Simulation summary

the reaction Ir(EtCp)(cod)* + O* → Ir(EtCp)* + cyclo[CH(O)CH2CH2CHCHCH2CH2CH]* on Ir(111) precovered with 5.0 O per nm² (1.61 nm² cell, cod: 1,5-cyclooctadiene) was studied in rev-vdW-DF2 (remark: DFT didn't follow the whole path), where its TS Ir···C distance (bond cleavage) equals 2.12 Å, its carbon-oxygen distance in the activated complex (bond being formed) equals 3.19 Å, its ν_imag of the transition state (magnitude, slab frozen) equals 122 1/cm, its q_ads(TS), net Bader charge equals -0.10 e and its ZPE difference between transition state and initial state equals -0.11 eV.